First-principles data

At the r²SCAN+rVV10 level, the ligand transfer O* + SOCl2 → O-SOCl* + Cl*, which hands Cl to a top Mo atom (originally bonded to 6 O) on bare (010) face of alpha-phase MoO3 (1.29 nm² cell) (remark: the slab may be too thin) shows a length of the new Cl-Mo bond in the product of 2.65 Å and a length of the new S-O bond in the product of 1.72 Å.